DFT results

Task: estimate the MACE-MPA-0 (machine-learned potential) result for Ba2Rh2Si5Ge in Amm2.
Answer: G_VRH 42.11 GPa, E_Hill 109.1 GPa, highest Gamma-point phonon wavenumber of the calculated cell 326.3 cm-1, energy of mixing ΔE_mix (reference states: BaRhGe3 and BaRhSi3, both in space group I4mm) -2.319 meV atom⁻¹, Poisson's ratio (Hill) 0.295 and longitudinal sound velocity v_l (polycrystalline) 5.040 km s⁻¹